Computed values

crystal  space group  case  functional  remark  result
ordered AlSb0.75As0.25  P-43m, cubic  cobalt-on-aluminum substitution, ordered compound, μ_i set to the pure elements  r²SCAN+rVV10 with HSE06 band edges  not checked against measurements  defect formation energy with E_F halfway between the VBM and CBM 1.78 eV; equilibrium charge state for a mid-gap Fermi level -1 e
clean monoclinic HfO2(-111) surface  -  one impact of a neutral 50 eV Ar atom, θ = 55°, impact parameters 1.49 Å to O at 0.6 Å below the top and 0.70 Å to Hf at 0.9 Å below the top, T = 0 K  r²SCAN molecular dynamics  not checked against measurements; one trajectory, not a mean  number of the slab's bonds left broken between the atoms that remain, after relaxing 4; new-bond count of the slab between retained atoms, after relaxing 4
the aqueous equilibrium [TiO(H2O)5]²⁺ + C2H5NO2 ⇌ [Ti(C2H4NO2)(OH)(H2O)3]²⁺ + 2 H2O  -  ligand, in any protonation state: acetohydroxamate  r²SCAN-D4/SMD//B3LYP-D4 with 12 explicit outer waters  not checked against measurements, and ωB97M-V/SMD's mean absolute error on binding constants is 2.5 log units  log K at 25 °C 8.3
3C-SiC  -  rhodium-on-silicon substitution, 3C polytype, charge 0, spin 1/2, about C3v symmetry, nucleus: C with 4 Si at 1.88 to 1.89 Å, 4.78 Å from the atom with the most spin, mean of 3 alike  HSE06 hybrid DFT  -  A_iso(¹³C) 18.6 MHz; dipolar ¹³C hyperfine coupling constant T (A∥ = a_iso + 2T) 1.18 MHz; N↑ − N↓ in the atom's Voronoi cell 0.013 electrons; atomic s spin population ρ_s (PAW sphere) 0.003 electrons; PAW-sphere p spin population of the atom 0.006 electrons
outward diffusion of N at the Mo(111) surface  -  the most weakly bound atom of an adsorbed layer of 5.8 N atoms/nm² (3 per cell), with the others left on the surface, from its most stable site up to 2.15 Å deep to that on the surface  BEEF-vdW + harmonic transition-state theory on rescaled rev-vdW-DF2 geometries and vibrations  not checked against measurements  log₁₀(k/s⁻¹) at 200 °C -1.1; log₁₀(k/s⁻¹) at 300 °C 1.4; log₁₀(k/s⁻¹) at 400 °C 3.1
gaseous PO(OMe)  -  name: methoxooxophosphorus  G0W0@ωB97X-D3(BJ)//ωB97X-D3(BJ)  not checked against measurements  negative of the energy of occupied level 9 relative to vacuum, counted from the highest, degenerate levels grouped 23.8 eV; negative of the energy of occupied level 10 relative to vacuum, counted from the highest, degenerate levels grouped 30.6 eV; negative of the energy of occupied level 11 relative to vacuum, counted from the highest, degenerate levels grouped 32.9 eV
Hf  P63/mmc  Bi on Hf's site  PBEsol on r²SCAN geometries  not checked against measurements  solution energy of Bi relative to bulk Bi -0.17 eV
hydroxylated monoclinic ZrO2(-111) surface (4.5 bridging OH/nm²)  -  reacted 2,2,6,6-tetramethyl-3,5-heptanedione (enol) (split into C11H19O2 (on Zr) and H (on O)), surface concentration Γ = 0.56 nm⁻²  r²SCAN on r²SCAN+rVV10 geometries  other products may be lower  change in the vacuum energy level from the adsorbate-free to the adsorbate-covered surface -0.45 eV
reaction Zr(MeCp)2* → Zr(MeCp)* + (MeCp)* on Al-terminated D023-ZrAl3(110)  -  -  harmonic transition-state theory on r²SCAN+rVV10//rev-vdW-DF2  the same calculation in rev-vdW-DF2 missed its lab check on barriers  log10 of the forward rate constant in s⁻¹ at 200 °C 4.3; log10 of the forward rate constant in s⁻¹ at 300 °C 5.8; log10 of the forward rate constant in s⁻¹ at 400 °C 6.9; log10 of the site-normalized backward rate constant in s⁻¹ at unit coverages, 300 °C 1.6
Cu  Fm-3m, cubic  pair of substitutional vanadium (replacing copper) and interstitial nitrogen atoms, supercell of 108 sites, pair distance 3.04 Å, 3 shared host neighbours, N with 6 neighbouring Cu  r2SCAN meta-GGA  not checked against measurements; may not be converged with the k-mesh  binding energy (positive for attraction) -0.027 eV
reaction SiH2Cl2* → SiH2Cl* + Cl* on Ru/Si-terminated CsCl-type RuSi(110) precovered with 14.4 Si per nm²  -  cell cross-section 0.97 nm^2  harmonic transition-state theory on RPBE//rev-vdW-DF2  the reactant is unbound in this method, so this means little  log10 of the forward rate constant in s⁻¹ at 200 °C -1.1; log10 of the forward rate constant in s⁻¹ at 300 °C 1.2; log10 of the forward rate constant in s⁻¹ at 400 °C 2.8
adsorbed CH2 on Al3Sc(111) (mixed Al/Sc termination, CH3 precoverage 8.6 nm⁻²)  -  cell cross-section 1.16 nm^2  rev-vdW-DF2  -  q_Bader(ads) -1.45 e; work function change upon adsorption, ΔΦ 0.07 eV; wavenumber of the stiffest harmonic adsorbate mode 3031 cm-1
metathesis reaction NiCl2 + Al(C2H5)3 → Ni(C2H5)Cl + Al(C2H5)2Cl in the gas phase  -  -  PW6B95-D3(BJ)//ωB97X-D3(BJ)  not checked against measurements  ΔH_TS (298 K, singlet, step 2 of 2, vs. separated reactants) -100.3 kJ mol⁻¹
the reaction Ni(dmap)2* → Ni(dmap)* + dmap* on Ni/Si-terminated NiSi(111) precovered with 3.9 CH3 per nm²  -  1.54 nm² cell, dmap: 1-dimethylamino-2-propoxide  RPBE//rev-vdW-DF2  a bond is so stretched that an adsorbate may be little more than its pieces; the barrier may be far too high, as the path may not begin at the reactant's lowest pose; the saddle has no imaginary mode on a rigid slab; the layer rearranges into a higher form than its reference, and a lower one may exist; DFT didn't follow the whole path  activation barrier relative to the adsorbed reactant 2.15 eV
a 2-atom Sn cluster on α-cristobalite SiO2(101) with 2.4 OSiMe3 and 2.4 OH per nm²  -  lowest heaped or upright form  r²SCAN+rVV10  may include a change of the surface itself; an atom lies within the surface  smallest Sn-Sn separation within the cluster 2.77 Å; minimum distance to surface O atoms 2.54 Å; net Bader charge of the cluster 0.15 e; sum of the Hirshfeld spin moments of the cluster atoms 1.7 Bohr magnetons; E_adh (vs. isolated cluster at its as-adsorbed geometry, positive if bound) 0.58 eV
W replacing Ti at the bilayer graphene/C54 TiSi2(001) coincidence interface  -  substituting on the most open Ti site, one solute atom per 0.59 nm², matched at 1:4 surface cells, rotated by 0.1°, graphene strained by -2.8% and -3.4%, with a the shortest axis and c the longest  r²SCAN+rVV10  not checked against measurements; an idealized interface, with no sites tried inside the graphene  segregation energy from substitutional solution in the TiSi2 bulk (negative when the solute is bound) 0.69 eV
clean Pt(111) single-crystal surface  -  ordered monolayer of the thiol C10H5F17S (R-SH → RS* + ½ H2, R = 1H,1H,2H,2H-perfluorodecyl), 3 × 10¹⁴ molecules/cm², 1 per cell  rev-vdW-DF2  this kind of calculation missed its lab check; such tilts were far too large  cant angle of the chains from the surface normal 47 deg
an N dangling bond (backed by two Si) near the interface of Si3N4 on the polar faces of Al0.25Ga0.75N  -  4.8 Å into the amorphous Si3N4 from interface 2, the N face, (000-1), of Al0.25Ga0.75N against Si3N4, total charge 0, reaction: N-H + H′2 → N-H′ + HH′  HSE06 + transition-state theory with a kT/h prefactor  one path at one site in one model; more than one step, with one saddle converged; HSE06 and r2SCAN have different tops; not checked against measurements  log₁₀ of the forward reaction rate (s⁻¹) including zero-point energy at 125 °C 1.6; log₁₀ of the forward reaction rate (s⁻¹) including zero-point energy at 400 °C 6.4; log10 k_r (s⁻¹, ZPE-corrected, T = 125 °C) 1.6; log10 k_r (s⁻¹, ZPE-corrected, T = 400 °C) 6.4
the reaction AlH(CH3)2Cl* + Cu* → AlH(CH3)Cl* + Cu(CH3)* on Al/Cu-terminated η2-CuAl(001) (axes b < c < a)  -  -  optB88-vdW//rev-vdW-DF2  this method puts whole depositions too far uphill  reaction energy at infinite separation of the adsorbed species -0.34 eV
Ga diffusion along the coincidence interface of Rh(111) with O-terminated α-quartz SiO2(0001)  -  matched at 13:4 surface cells, rotated by 13.9°, SiO2 strained by -1.5% and -1.5%  r2SCAN meta-GGA  this method missed its lab check; an idealized interface  energy difference between substitutional Ga and the most stable state of Ga there 0.10 eV; energy of substitutional Ga paired with an Rh-site vacancy, relative to the lowest-energy Ga state there 0.32 eV; energy difference between the Ga interstitial or interstitialcy and the most stable state of Ga there 0.00 eV
IrSi  Pnma, orthorhombic  fluorine interstitial, host Si forced off its site and replaced there by F, exposed to 1 bar HF + 1 bar H2, compound formation suppressed  RPBE on rescaled r²SCAN geometries  not checked against measurements  log10 of the fluorine solubility (atoms per host atom) at 100 °C -52.7; log10 of the fluorine solubility (atoms per host atom) at 400 °C -31.3; log10 of the fluorine solubility (atoms per host atom) at 800 °C -21.3
diamond-cubic Ge  -  pair made of substitutional indium and substitutional nitrogen, lowest-energy configuration for each charge state  DD-r²SCAN  -  charge-state -1 relaxation volume, Fermi level pinned to the valence band edge -11.2 Å^3; relaxation volume ΔV_rel of the -1 charge state, Fermi energy at the conduction band edge -19.0 Å^3; slope of defect formation energy vs. (001) biaxial tensile strain, charge state -1, Fermi level at VBM 67 meV/%; strain derivative of the defect formation energy for uniaxial stress along [110] (tensile strain positive), charge state -1, E_F at the VBM, minimum over defect orientations 26 meV/%; maximum strain derivative of the defect formation energy over orientations, uniaxial tension along [110], charge state -1, Fermi level at the VBM 40 meV/%
amorphous gallium-zinc oxide (1:1 Ga:Zn)  -  O atom (of a hydroxyl; neighbours Ga at 1.86 Å (which has 4 O), Zn at 1.97 Å (4 O); H at 0.986 Å; 0.99 Å from the defect) at interstitial H (charge +1; as a hydroxyl; nearest metals Ga at 2.4 Å, Zn at 2.4 Å, Ga at 2.7 Å, Ga at 2.7 Å and Zn at 2.9 Å)  r2SCAN meta-GGA  not checked against measurements; a learned potential made the glass; includes a lasting rearrangement of the glass; without the cell's charged background, about 0.2 eV higher per unit of positive charge; with the core hole its sign may differ  initial-state O 1s core-level shift (CLS) from the mean O binding energy in the defect-free film 0.57 eV; initial-state O 1s core-level binding energy shift relative to the same atom in the defect-free structure 0.86 eV
clean c-TaN(100) with a distorted structure  -  surface Ta atom (bonded to 5 N, and to C of the adsorbate; 0.6 Å below the adsorbate-free surface's top heavy atom) beside intact adsorbed AlMe2Cl, surface concentration Γ = 0.65 nm⁻²  PBEsol ΔSCF on r²SCAN+rVV10 geometries  its lab check passed, but had no case like this; the thin slab distorts; the surface is metastable, as it has a lower form; the slab is probably too thin, so it may be 0.4 eV off  binding energy offset of the tantalum 4f7/2 photoemission peak from the substrate's own peak -0.17 eV
additional F atom in a-Ru70Ta30  -  in one cell, at the most stable site, with nearby atoms Ta 2.22, Ta 2.28, Ta 2.29, Ta 2.29, Ru 2.41 Å away  r2SCAN meta-GGA  a most stable site has a host atom moved to another place, and a lower one may have been missed; a learned potential made the glass  Bader charge on F -0.83 e; approximate partial volume of F 6.8 Å^3; greatest distance moved by a host atom (one of the ruthenium atoms) 1.78 Å
TaSi2  P6_222, hexagonal  oxygen interstitial, most favorable position, O 2-fold coordinated by Si  r2SCAN meta-GGA  -  O LVM energy (lowest of 3 modes, fixed host) 33 meV; O vibrational energy ħω (middle of three modes, frozen host lattice) 41 meV; vibrational quantum hν of O in a rigid host (stiffest of three modes) 97 meV
glassy Nb2O5  -  one H2O molecule, at one cell's bottleneck, in a ring of 8 Nb and 8 O atoms, centred 2.13 Å from the nearest atom of the undisturbed glass, closest contact H to O 1.68 Å  transition-state theory on r²SCAN+rVV10  not checked against measurements; a learned potential made the glass; may hold only below about 10^-8 Pa; for the intact gas, which may also react with the glass; the energy may include a settling of the glass; a lower path may be missing; uncertain by an order of magnitude or more; a real film may be far more permeable  log10(P in mol/m/s/Pa) for the given cell, dilute-gas regime, 25 °C -17.7
amorphous Si4O5N2  -  reaction Si-O + HCl → Si-Cl + H-O of one molecule with one Si-O bond, lowest found in a search over such bonds  r²SCAN+rVV10  barely checked against measurements; a learned potential made the glass; probably about 0.2 eV too low, to judge by coupled cluster on molecules  transition-state energy relative to the gas-phase molecule and pristine glass 0.03 eV
lone Al adatom on Al(111) strained biaxially by −1.5%  -  -  DFT (PBEsol)  not checked against measurements  adatom migration barrier for hopping in the most favourable direction 0.026 eV
C2H5 on Ru(0001) with 1.3 DMBD nm⁻² preadsorbed  -  1.59 nm² cell, dmbd: 2,3-dimethylbutadiene  RPBE//rev-vdW-DF2  the same calculation in rev-vdW-DF2 missed its lab check on clean surfaces  formation energy with CH4(g) and H2(g) as reference states 1.82 eV
interstitial oxygen close to the interface between Al2O3 and GaN(0001)  -  3.8 Å into the amorphous Al2O3 from interface 1, the Ga face, (0001), of GaN against Al2O3, bonded to 2 Al + 1 Ga at charge 0, bonded to 2 Al + 1 Ga at charge -2  TASK  one site in one model; shallow levels aren't counted; includes a wider rearrangement of the stack; the defect moves or rebonds away from this site  charge state with minimum formation energy at the GaN VBM 0.00 e; stable charge q at the GaN conduction-band edge Fermi level position -2 e
an SnS-type monolayer of Si2SeTe (Si and Se above, Si and Te below)  -  lowest form kept from a search in a 2×2 cell, on the polar form's lattice, space group P1  r²SCAN+rVV10  not checked against measurements; the gap closes away from the polar form, so it's sensitive to the k-mesh; only roughly relaxed, and may have returned to the polar or another known form  energy relative to the polar phase 74.00 meV per 4-atom cell